DFT results

O3 on the bare (110) surface of rutile SnO2 (molecularly adsorbed at 0.78 per nm²) was studied in HSE06-D3//r²SCAN+rVV10 (remark: depends on the slab's thickness), where its adsorption energy (negative if bound) equals -0.92 eV.

Within ωB97M-V/C-PCM//B3LYP-D4, the aqueous cleavage of the Si-N bond of Si(NHSiH3)(NH2)2-NHSiH3 (a cluster model of silicon nitride) by water (3 further explicit waters, in pure water, associative path) (remark: this method missed its lab check; in ωB97M-V/SMD it lies below a neighboring minimum, so is no barrier from that side) is found to have a free energy of the third activated complex (H transfer) relative to the sum of the individual reactant free energies at 25 °C of 42.7 kJ/mol and a ΔG_TS4 relative to the sum of the isolated reactants (Si-N scission, T = 25 °C) of 31.0 kJ/mol.

a two-atom system of uncharged Ne and Sn in free space (lowest-energy electronic solution found, classical scattering integral over the repulsive part of the pair potential, energy as E_CM) was studied in scalar-relativistic CCSD(T) (remark: not checked against measurements), where its elastic momentum-transfer cross section Q_m at 100 eV equals 3.46 Å², its elastic momentum-transfer cross section Q_m at 300 eV equals 2.07 Å², its elastic momentum-transfer cross section Q_m at 1000 eV equals 1.01 Å² and its elastic momentum-transfer cross section Q_m at 3000 eV equals 0.473 Å².

isolated Ag atom on free-standing monolayer 1H-MoS2 containing a tilt grain boundary of misorientation angle 21.8° made of 5- and 7-membered rings with S-S homoelemental bonds (where the adatom comes to rest) was studied in r²SCAN+rVV10 (remark: the spin state depends on the k-mesh), where its Hirshfeld magnetic moment of Ag equals 0.00 μ_B and its total magnetic moment equals 3 μ_B.

Within r²SCAN+rVV10, a shorted capacitor of tetragonal (P4mm) BaTiO3 (001) between TiN(001) electrodes (16 cation planes thick, ending in TiO2 below and BaO above, rock-salt TiN strained to fit the film, abrupt single-domain model, polarized away from the top interface, planes counted from the interface that the polarization points away from) (remark: not checked against measurements; the electrode is strained by up to 6.1%) is found to have a Bader charge averaged over the cations in cation plane 13 of 1.56 e, a Bader charge averaged over the cations in cation plane 14 of 2.27 e, a Bader charge averaged over the cations in cation plane 15 of 1.56 e and a Bader charge averaged over the cations in cation plane 16 of 2.08 e.

Within PBEsol (partly with r²SCAN force constants) + T-matrix, Cl_C in 3C-SiC (in the q = +3 charge state) (remark: not checked against measurements; the defect's scattering is probably a little low; a weak resonance can come from the cell's size; from a small supercell, whose images affect the defect strongly) is found to have a phonon frequency at the scattering resonance of 6.2 THz.

Within B2GP-PLYP-D3(BJ)//ωB97X-D3(BJ), the dissociative attachment process e + VO2Br → O⁻ + VOBr in the gas phase (remark: not checked against measurements) is found to have a thermodynamic energy threshold E_thr at 0 K of 4.77 eV.

the reaction Ru(tmm)(CO)3* → Ru(CH2C(CH)CH2)(CO)3* + H* on Ru(10-15) (tmm: trimethylenemethane) was studied in rev-vdW-DF2 (remark: it probably has a faster way to split), where its transition-state C–H bond length for the bond being broken equals 1.57 Å, its magnitude of the TS imaginary frequency with the slab atoms held fixed equals 867 cm^-1, its transition-state net Bader charge of the adsorbate equals -1.23 e and its ZPE correction to the forward barrier equals -0.18 eV.

The band of the Si-H stretch of SiH bonded to three Si (3 modes per cell) at the reacting site before the step Si-H* + Hf(NEtMe)4 → Si-Hf(NEtMe)3* + HNEtMe on H-saturated Si(100)-2×1 (two H per dimer, one on each Si) (simulation cell of 1.2 nm²) was studied in rev-vdW-DF2, where its mean length of the bonds involved in the stretch equals 1.505 Å.

Within RPBE + dilute-defect thermodynamics, V_Al in Zr3Al (Pm-3m) (remark: the same calculation in r2SCAN missed its lab check on diffusion in compounds) is found to have an E_f^eff (300 °C, stoichiometric) of 2.15 eV, an effective formation energy at 300 °C with 0.2 at.% excess Al of 2.74 eV and an effective formation energy at 300 °C with 0.2 at.% excess Zr of 1.55 eV.

Within PBE0-D3(BJ)//ωB97X-D3(BJ), gaseous Mo(PhEt)(CO)2⁺ (doublet, cation of: dicarbonyl(ethylbenzene)molybdenum) is found to have a relative electronic energy of the quartet state (doublet = 0) of 0.32 eV.

The reaction O-H* + MoCl5 → O-MoCl4* + HCl at a full inhibitor layer of (dimethylamino)trimethylsilane (bound by SiMe3(NMe2) + H* → SiC3H9* + C2H7N; 2.8 per nm²) on amorphous SiO2 with 4.1 OH per nm² (1.45 nm² cell) was studied in r²SCAN+rVV10 (remark: an unconfirmed saddle; one patch of a glass that a learned potential made; the slab has a lower form), where its reacting H-Cl distance at the transition state equals 1.42 Å, its reacting Mo-O distance at the transition state equals 2.03 Å, its reacting O-H distance at the transition state equals 1.39 Å and its reacting Mo-Cl distance at the transition state equals 2.66 Å.

the reaction CH3CH2CH2* → CH3CH2CH* + H* on Rh(111) was studied in RPBE//rev-vdW-DF2 (remark: not checked against measurements), where its reaction energy with each species adsorbed separately equals -0.45 eV.

Within RPBE-D3//r²SCAN+rVV10, MeOH adsorbed on amorphous Al2O3 with 7.2 F per nm² (molecularly adsorbed at 0.90 per nm²) (remark: not checked against measurements; one small patch, and a learned potential made the glass; the surface is metastable, as it has a lower form) is found to have an adsorption energy (negative if bound) of -1.34 eV.

The reaction O(surface) + 2 HF(g) → 2 F(surface) + H2O(g) on structurally rearranged, initially clean (001) face of monoclinic HfO2 with 0.9 oxygen atoms per square nanometer each replaced by 2 F (cell area 1.05 nm²) was studied in r²SCAN+rVV10 (remark: not checked against measurements; a rebuilt layer, which a real surface needn't reach), where its integral reaction energy at this coverage, averaged from zero coverage equals -3.12 eV.

Within ωB97M-V/SMD//B3LYP-D4, the aqueous oxidation of the Si-Si bond of Si(SiH3)2(OH)-SiH3 (a cluster model of silicon) by Cl2 (3 further explicit waters, etchant at 1 mol/L, one-step oxidation) (remark: this method missed its lab check; the change with temperature is unreliable) is found to have a ΔG‡ at 80 °C (maximum rise in G from the reactants or any prior minimum) of 84.0 kJ/mol and a log10 of the Eyring rate constant per bond (s⁻¹) at 80 °C and 1 M etchant of 0.4.

the gas-phase reaction of MoCl4 with N2H4 giving the oxidative-addition product Mo(NH2)2Cl4 was studied in r²SCAN-D4 on a saddle from the learned potential OrbMol-v2 (remark: not checked against measurements; DFT didn't confirm this saddle), where its ΔE_el(separated reactants → TS) for step 2 of 2 on the singlet potential energy surface equals 23.6 kJ/mol.

the surface reaction CHC_ads → C2_ads + H_ads on HfN(100), Hf/N termination was studied in rev-vdW-DF2 (remark: the program warned about an electronic state), where its transition-state C–H bond length for the bond being broken equals 1.52 Å, its magnitude of the TS imaginary frequency with the slab atoms held fixed equals 1030 cm^-1, its transition-state net Bader charge of the adsorbate equals -1.38 e and its ZPE correction to the forward barrier equals -0.15 eV.

the gas-phase dissociation SnMe3(O2CH)⁺ → SnMe2(O2CH)⁺ + CH3 was studied in ωB97M-V//ωB97X-D3(BJ) (remark: not checked against measurements), where its dissociation energy at 0 K equals 0.52 eV.

Within PBEsol on HSE06 geometries, Fe_Ga-V_Ga in GaN (charge -2, spin 3, about C1 symmetry, nucleus: Ga with 4 N at 1.86 to 1.98 Å, 3.13 Å from the atom with the most spin, mean of 2 alike) (remark: not a gapped ground state in this method) is found to have a ⁶⁹Ga quadrupole coupling constant of -21.9 MHz and an atomic spin population (Voronoi partitioning) of 0.030 electrons.

Within ωB97M-V//ωB97X-D3(BJ), the gas-phase dissociation WF5(OEt)⁺ → WF5⁺ + OEt (remark: not checked against measurements; a structure keeps a stray imaginary mode; the ion is at best metastable) is found to have a dissociation energy at 0 K of 2.11 eV.

Within ωB97M-V without VV10//ωB97X-D3(BJ), gaseous BOBr (name: bromooxoboron) (remark: not checked against measurements) is found to have a rotationally averaged electronic polarisability in the static limit of 5.31 Å³.

A loss peak (mostly the Ge-H stretch of GeH bonded to three Ge) in the infrared difference spectrum (after less before, reacting groups only, field normal to the surface, 20 cm-1 line width) of the step Ge-H* + SiMe3(NMe2) → Ge-SiMe3* + HNMe2 on H-saturated Ge(100)-2×1 (two H per dimer, one on each Ge) (simulation cell of 1.3 nm²) was studied in r²SCAN+rVV10 (remark: not checked against measurements; this method's intensities are noisy on Si and Ge, and weak ones by twofold or more; the product may have lower forms), where its per-cell reduction in infrared intensity I_IR, from peak height as a single-line equivalent equals 28 km/mol.

the fourth intermediate in the aqueous cleavage of the Si-N bond of Si(NH2)2F-NHSiH3 (a cluster model of silicon nitride) by HF (3 further explicit waters, etchant at 1 mol/L, associative path; at this point: adduct) was studied in B3LYP-D4/C-PCM, where its r(Si–N_leaving) equals 1.956 Å, its new Si–O bond length equals 1.701 Å and its entering group–reaction centre–leaving group bond angle equals 92 °.

CH3CH(CH)NC(CH3)O(ads) → CH3CH(C)NC(CH3)O(ads) + H(ads) on the Co(0001) surface was studied in RPBE//rev-vdW-DF2 (remark: not checked against measurements), where its reaction energy with each species adsorbed separately equals -0.10 eV.

The etch step *TiF2 + *O + HF(g) + HF(g) → *TiF2-F + *O-H + HF(g) (HF splitting its H-F bond over TiF2 and O, with a second HF as the proton's relay) on TiO2(110) (rutile, fluorinated, terminal F: 5.2 nm⁻², bridging F: 5.2 nm⁻²) (Ti–O = 1.86/1.90/1.90/2.02 Å and Ti–F = 1.97/1.97 Å for one Ti of the site before the step, 1.15 nm² supercell) was studied in transition-state theory on HSE06-D3(BJ)//r²SCAN+rVV10 (remark: not checked against measurements; sensitive to the slab's thickness; the surface is metastable, as it has a lower form), where its log10 k (k in s⁻¹) at 25 °C, starting from the adsorbed state equals -9.9, its log10 k (k in s⁻¹) at 250 °C, starting from the adsorbed state equals -1.3 and its log10 k (k in s⁻¹) at 600 °C, starting from the adsorbed state equals 3.2.

Within scalar-relativistic MP2, a two-atom system of uncharged Zr and Ta in free space (lowest-energy electronic solution found, classical scattering integral over the repulsive part of the pair potential, energy as E_CM) (remark: not checked against measurements; far from CCSD(T), as second order isn't enough) is found to have an elastic momentum-transfer cross section Q_m at 100 eV of 4.75 Å², an elastic momentum-transfer cross section Q_m at 300 eV of 3.18 Å², an elastic momentum-transfer cross section Q_m at 1000 eV of 1.86 Å² and an elastic momentum-transfer cross section Q_m at 3000 eV of 1.04 Å².

CH(ads) → C(ads) + H(ads) on Al3Sc(111) with Al/Sc termination was studied in harmonic transition-state theory on optB88-vdW//rev-vdW-DF2 (remark: the same calculation in rev-vdW-DF2 missed its lab check on barriers), where its lg(k_fwd/s⁻¹) at 200 °C equals -0.9, its lg(k_fwd/s⁻¹) at 300 °C equals 1.5 and its lg(k_fwd/s⁻¹) at 400 °C equals 3.3.

missing O atom with 2 H atoms added, near the boundary of amorphous HfO2 on amorphous InGa3Zn2O8 (in the amorphous HfO2, 0.1 Å away from interface 2) was studied in DFT-HSE06 (remark: one site in one model), where its total spin magnetic moment (q = +2) equals 0.00 μ_B.

Within transition-state theory on RPBE//r²SCAN+rVV10, the ligand transfer F* + AlCl(CH3)2 → CH3* + AlFCl(CH3), which hands CH3 to a top Al atom (originally bonded to 5 F) on amorphous AlF3 (1.39 nm² cell) (remark: r2SCAN+rVV10 missed its lab check on barriers; a higher saddle may lie on the way; one site of one small amorphous model; the barrier may be largely the molecule's release from another site; the products lie above the transition state) is found to have a log10 k (k in s⁻¹) at 150 °C, starting from the adsorbed state of -1.5, a log10 k (k in s⁻¹) at 250 °C, starting from the adsorbed state of 1.2 and a log10 k (k in s⁻¹) at 350 °C, starting from the adsorbed state of 3.1.

Within CCSD(T)//ωB97X-D3(BJ), electron-impact ion-pair formation from gas-phase SbHCl2 giving SbCl2⁺ and H⁻ (remark: not checked against measurements) is found to have a thermodynamic energy threshold E_thr at 0 K of 10.17 eV.

Within ωB97X-D3(BJ), the transition state for the gas-phase ligand-exchange reaction Ta(CH3)3Cl2 + Si2H6 → TaH(CH3)2Cl2 + CH3SiH2SiH3 (singlet PES) is found to have an absolute frequency of the imaginary mode of 235 cm^-1, an additional inter-reactant Ta–Si bond distance of 2.85 Å, a Ta-Si MBO (additional reactant–reactant bond) of 0.36 and a sum of Hirshfeld atomic charges Σq over the fragment from reactant 1 of 0.04 e.